DFT results

PtPbF6 (space group R-3) by PET-MAD-S 1.6 (machine-learned potential) → C44 14.89 GPa, Poisson's ratio (Hill) 0.349, longitudinal sound speed in the polycrystalline material 2.168 km/s, polycrystalline transverse sound velocity 1.043 km/s, θD from elastic constants 139.3 K
ScZrN2 (space group P4/mmm), -1% uniaxial strain along [110] by HISS → computed energy gap 0.0 eV
FePd (space group I4_1/amd), +1% equibiaxial strain in (001), other strain components zero by r²SCAN → wavenumber of the lowest-lying optical phonon at the Brillouin zone centre (negative if imaginary) -273.5 cm^-1
TiSTe (space group P-6m2), under an applied pressure of 3 GPa by r²SCAN+D3(BJ) → relative volume change -6.697 %
BaPdBiO6 (space group P312) by MACE-MPA-0 (machine-learned potential) → C44 21.24 GPa, Poisson's ratio (Hill) 0.344, longitudinal sound speed in the polycrystalline material 4.268 km/s, polycrystalline transverse sound velocity 2.080 km/s, θD from elastic constants 270.2 K
Cd5ZnS4Se2 (space group P3m1) by HSE06 → computed minimum direct energy gap 1.679 eV
BeZnSnPbBi4 (space group I-4) by HSE06 → ΔEf 0.1 eV/atom
BaTa2O6 (space group P-31m) by HISS → computed energy gap 6.8 eV [experiment: BaTa2O6 (orthorhombic): band gap 4.1 eV]
BaCaAuGa (space group R3m) by PET-OMAD-S (machine-learned potential) → C44 7.05 GPa, Poisson's ratio (Hill) 0.330, longitudinal sound speed in the polycrystalline material 2.696 km/s, polycrystalline transverse sound velocity 1.360 km/s, θD from elastic constants 141.6 K
Ag4SnSb (space group P4mm) by TPSS → near-Fermi-level density of states (DOS, window half-width ≈ 0.4 eV) 0.315 states/eV per atom
SrC2N2Se2 (space group C2/c), using the CaC2N2Se2 cell parameters by GLLB-SC → computed minimum direct energy gap 5.298 eV
Sc4HfTiIn6 (space group I4/mmm), +0.75% biaxial strain in the (001) plane by r²SCAN (remark: without LO-TO splitting) → ω_max(Γ) 243 cm^-1